Simulation summary

[r²SCAN] RhPt (space group I4₁/amd): d_NN(Rh–Pt) = 2.73 angstrom
[r²SCAN] CaMg2SbN (space group P4/mmm): bulk modulus B = 75.3 GPa
[r²SCAN] LiTaF6 (space group R-3): G = 19.1 GPa, modulus of elasticity = 38.0 GPa, lateral contraction ratio ν = 0.00, density = 4.71 g/cm³, bulk modulus B = 9.7 GPa, elastic anisotropy (universal index) = 1.9
[r²SCAN] palladium diphosphide (space group C2/c): ratio of bulk modulus to shear modulus = 1.85, longitudinal speed of sound = 6.15 km/s, transverse elastic wave velocity v_t = 3.45 km/s, average speed of sound = 3.84 km/s, θ_D = 445 K, minimum lattice thermal conductivity = 1.1 W/m·K